Calculated properties

## rutile TiO2 supercell (8 formula units) containing 1 oxygen vacancy and 2 Al substituting for Ti, most stable configuration found, (100)-oriented film, -1% in-plane biaxial strain, P1 symmetry
LDA results
remark: not checked against measurements
strain energy relative to the stress-free cell: 5.3 meV per formula unit
mean in-plane stress (positive if tensile): -2.9 GPa

## amorphous SiO2 with 4.1 OH/nm², tetrakis(tert-butoxo)hafnium adsorbed on a full inhibitor layer of (dimethylamino)trimethylsilane (bound by SiMe3(NMe2) + H* → SiC3H9* + C2H7N; 2.8 per nm²), slab cell with a surface area of 1.45 nm²
HSE06-D3(BJ)//r²SCAN+rVV10 results
remark: not checked against measurements; one patch of a glass that a learned potential made; the slab has a lower form
molecular adsorption energy (negative if bound): -0.89 eV

## a shorted capacitor of wurtzite Al0.67Sc0.33N (0001) between Pt(111) electrodes, 12 cation planes thick, ordered alloy with zigzag chains of the rarer cation, fcc Pt strained to fit the film, abrupt single-domain model
r²SCAN+rVV10 results
remark: not checked against measurements
out-of-plane polarization in the film's middle as a share of the bulk's: 101 %

## MoSi2 (moly disilicide), step edge parallel to [1-11] between (110) terraces, C11b structure, unreconstructed, one layer high, from the vicinal (4 3 -1) surface with terraces 13.7 Å wide, second lowest-energy edge termination in PBEsol at midway chemical potentials, whose least coordinated atom is Si with 5 neighbours, with 1 more Si atom per period than the crystal and its terraces would have, for the Si atom with 7 neighbours within 3.13 Å
GGA-PBEsol results
outward displacement from the bulk site (normal to the vicinal surface): -0.03 Å
mean change in its bond lengths from the bulk: -0.3 %

## alpha-aluminum(III) oxide, C_Al, at the chemical-potential limit giving the lowest formation energy, Δμ(C) = 0 eV, Δμ(Al) = -5.2 eV (elemental references)
r²SCAN with HSE06 band edges results
remark: an unsure finite-size correction; not checked against measurements
formation energy with Fermi level at valence band top (charge -4): 27.96 eV
formation energy with Fermi level at valence band top (charge -5): 34.81 eV

## Sr (single atom) / free-standing pristine 1L InSe
HSE06+rVV10 on r²SCAN+rVV10 geometries results
remark: the same calculation in r2SCAN+rVV10 missed its lab check; may not be converged; a lower state that displaces an atom of the sheet isn't counted
binding energy (at its deepest site, against the free atom, positive if bound): 1.25 eV

## amorphous WO3 with 4.1 OH per nm² (a model of tungsten's native oxide), Mo(CO)6 adsorbed, 1.46 nm² cell
rev-vdW-DF2//r²SCAN+rVV10 results
remark: not checked against measurements; one patch of a glass that a learned potential made
molecular adsorption energy (negative if bound): -0.47 eV

## adsorbed Al(C2H5)Br2 on Al-terminated Al3Ta(110)
RPBE//rev-vdW-DF2 results
remark: the same calculation in rev-vdW-DF2 missed its lab check on binding energies
harmonic free energy of adsorption at 10 Pa (200 °C): 0.21 eV
harmonic free energy of adsorption at 10 Pa (300 °C): 0.49 eV
harmonic free energy of adsorption at 10 Pa (400 °C): 0.76 eV

## ionizing electron–Si(CF3) collision yielding CF3⁺ + Si + 2e in the gas phase
PBE0-D3(BJ)//ωB97X-D3(BJ) results
remark: not checked against measurements
thermochemical threshold energy at 0 K: 11.80 eV

## wurtzite AlN with 8.33% Be and 8.33% Si on the cation sublattice, σ = 0, single SQS configuration, Al40Be4Si4N48
LDA results
remark: the same calculation in r2SCAN+rVV10 missed its lab check
electromechanical coupling kt²: 7.3 %

## gaseous CoHCl2, name: dichlorohydridocobalt
ωB97X-D3(BJ) results
Hirshfeld charge on the Co atom: 0.34 e
Hirshfeld charge on the H atom: 0.06 e
Hirshfeld charge on each Cl atom: -0.20 e
Hirshfeld spin population on the Co atom: 2.00
Hirshfeld spin population on the H atom: -0.14
Hirshfeld spin population on each Cl atom: 0.07

## amorphous In-Ga-Zn oxide (In:Ga:Zn = 1:2:1), O atom (bonded to 1 In, 2 Ga and 1 Zn; 3.80 Å from the defect) at an O vacancy (charge 0; the missing O was bonded to 1 In, 1 Ga and 1 Zn; nearest metals Ga at 1.6 Å, Zn at 1.8 Å, In at 2.0 Å, Zn at 3.4 Å and Ga at 3.5 Å)
LAK on r²SCAN geometries results
remark: such values missed their lab check; a learned potential made the glass
quadrupole coupling C_Q of ¹⁷O: 4.09 MHz

## pristine RuAl (110) facet, surface Al atom (bonded to 6 Ru and 4 Al, and to As of the adsorbate; level with the adsorbate-free surface's top heavy atom) beside reacted AsH3 (split into AsH (on Al and Ru) and 2 × H (on Ru)), areal coverage of 1.00 per square nanometer
r²SCAN on r²SCAN+rVV10 geometries results
remark: other products may be lower
Bader charge of Al (ground state): 1.88 e
Bader charge of Al (with the core hole, counting its charge): 0.43 e

## first intermediate in the aqueous cleavage of the Si-N bond of Si(OSiH3)2(NH2)-NHSiH3 (a cluster model of silicon oxynitride) by HF2⁻, 3 further explicit waters, etchant at 1 mol/L, associative path; at this point: adduct
B3LYP-D4/C-PCM results
Si-N distance (bond to the leaving group): 1.729 Å
Si-F distance (new bond): 1.742 Å
angle between the new bond and the bond to the leaving group: 90 degrees

## dissociation of Si(CH3)(OC(CH3)(CHC(CH3)(O)))* into SiOC(CH3)(CHC(CH3)(O))* and CH3* on the Co(0001) surface
RPBE//rev-vdW-DF2 results
activation barrier from the adsorbed reactant: 1.84 eV

## the gas-phase reaction Al(dmap)Cl2 → Al(dmap)Cl + Cl, dmap: 1-dimethylamino-2-propoxide
ωB97M-V//PBE0-D3(BJ) in PySCF results
remark: not checked against measurements
reaction enthalpy at 298 K: 539.3 kJ/mol

## the bcc Mo(110) / about 10 Å of melt-quenched Ti2ON / bcc Mo(110) junction, the lowest in energy of 3 small samples, listed from the bottom up, close-packed rows parallel
r²SCAN results
remark: a learned potential made the glass
net Bader charge per area of the lower Mo: 0.3 e/nm²
net Bader charge per area of the Ti2ON: 1.0 e/nm²
net Bader charge per area of the upper Mo: -1.3 e/nm²

## gaseous LuI2, name: lutetium diiodide
ωB97M-V//ωB97X-D3(BJ) results
Lu 6s share of the orbital emptied by vertical ionization: 60 %
Lu 5d share of the orbital emptied by vertical ionization: 17 %
I 5p share of the orbital emptied by vertical ionization: 7 %
share of the orbital emptied by vertical ionization that lies outside the free atoms' occupied shells: 15 %
root-mean-square radius of the orbital emptied by vertical ionization: 1.9 Å

## bare TiN(100), (2,4-dimethylpentadienyl)(ethylcyclopentadienyl)ruthenium adsorbed on a full inhibitor layer of 3-hexyne (bound by hexyne → C6H9* + ½ H2; 2.8 per nm²), 1.78 nm² cell
rev-vdW-DF2//r²SCAN+rVV10 results
remark: not checked against measurements
molecular adsorption energy (negative if bound): -0.74 eV

## isolated neutral B–Cu atom pair, minimum-energy electronic state among those found
scalar-relativistic r²SCAN results
highest occupied orbital energy (0.35 Å apart): -6.24 eV
highest occupied orbital energy (0.4 Å apart): -6.08 eV
highest occupied orbital energy (0.45 Å apart): -5.94 eV
highest occupied orbital energy (0.5 Å apart): -5.96 eV
highest occupied orbital energy (0.6 Å apart): -5.12 eV
highest occupied orbital energy (0.7 Å apart): -4.68 eV

## rutile-type osmium(IV) oxide, r2SCAN-optimized geometry
r²SCAN + spin-orbit coupling + Boltzmann transport with a constant relaxation time results
remark: the same calculation in r2SCAN missed its lab check on Hall coefficients for a constant mean free path; a component's sign depends on the scattering that is assumed
ordinary weak-field Hall coefficient at 295 K (negative if electron-like) (field along a): -0.011 ×10⁻¹⁰ m³/C
ordinary weak-field Hall coefficient at 295 K (negative if electron-like) (field along c): -3.28 ×10⁻¹⁰ m³/C
ordinary weak-field Hall coefficient at 295 K (negative if electron-like) (averaged over directions): -1.10 ×10⁻¹⁰ m³/C

## Ce-substituted Pca2₁ Hf0.5Zr0.5O2, 6.25% of cation sites, ε_biax = -2%, (111) film, one Hf15Zr15Ce2O64 SQS, monodomain, axes: 1 long, 3 along P (P = 0 in fluorite)
GGA-PBEsol results
remark: not checked against measurements
piezoelectric constant e33: -1.88 C/m²
piezoelectric constant e31: -1.14 C/m²
piezoelectric constant e32: -1.66 C/m²
piezoelectric constant e15: -0.10 C/m²
piezoelectric constant e24: 0.79 C/m²

## O vacancy near an interface of the HfO2/SiO2/Si(001) stack, 1.6 Å into the amorphous HfO2 from interface 2, the first interface of SiO2 with HfO2, at a site bonded to 3 Hf, Fermi level at the VBM of Si, against O2 molecules
r²SCAN results
remark: one site in one model; the defect moves or rebonds away from this site; a lower structure may be missing; not checked against measurements
formation energy (charge +2): 3.37 eV

## reaction IrOF2(g) + e⁻ → IrOF⁺(g) + F⁻(g) + e⁻
PBE0-D3(BJ)//ωB97X-D3(BJ) results
remark: not checked against measurements
thermochemical threshold energy at 0 K: 10.67 eV